crystal & case & method & remark & normalised mid-film polar displacement δ/δ$_{bulk}$ along the bulk displacement direction [%] & abs. IP polar displacement, cations vs. anions, film center [Å] & absolute value of the out-of-plane polar displacement u$_{OOP}$ (cations relative to anions, slab centre) [Å] \\
\hline
vacuum-separated HfO$_{2}$ (100) slab containing 4 cation planes and constructed from the non-centrosymmetric orthorhombic structure (space group Pca2_1) & polar axis along c, 2 O per surface replaced by 2 F each, per 25 Å² cell & r2SCAN+rVV10 & not checked against measurements & 100 & 0.288 & 0.000 \\